Simulation summary

[r²SCAN] orthorhombic Sr3V2H2O5 [Immm]: average phonon frequency of the Sr atoms = 142 cm⁻¹, average phonon frequency of the V atoms = 288 cm⁻¹, average phonon frequency of the O atoms = 381 cm⁻¹, average phonon frequency of the H atoms = 1070 cm⁻¹
[r²SCAN] orthorhombic Sr2Si [Pnma]: average phonon frequency of the Sr atoms = 97 cm⁻¹, average phonon frequency of the Si atoms = 189 cm⁻¹
[r²SCAN+rVV10] Ca2PI [R-3m]: average phonon frequency of the Ca atoms = 171 cm⁻¹, average phonon frequency of the P atoms = 234 cm⁻¹, average phonon frequency of the I atoms = 70 cm⁻¹
[r²SCAN+rVV10] YInBr6 [C2]: average phonon frequency of the Y atoms = 143 cm⁻¹, average phonon frequency of the In atoms = 121 cm⁻¹, average phonon frequency of the Br atoms = 106 cm⁻¹